With B2GP-PLYP-D3(BJ)//ωB97X-D3(BJ), we obtain for the reaction Se(NH2)2(g) + e⁻ → Se(NH2)⁺(g) + NH2(g) + 2e⁻ (remark: not checked against measurements) a 0 K thermochemical limit for the reaction of 10.80 eV. Calculations on the reaction SiCl(OH)2(g) + e⁻ → Si(OH)2⁺(g) + Cl⁻(g) + e⁻ with ωB97M-V//ωB97X-D3(BJ) (remark: not checked against measurements) yield a 0 K thermochemical limit for the reaction of 8.11 eV.